Simulation summary

Calculations on a (111)-oriented Fe₃InN surface (space group Pm3̄m) with r²SCAN yield an E_surf of 1.27 J/m².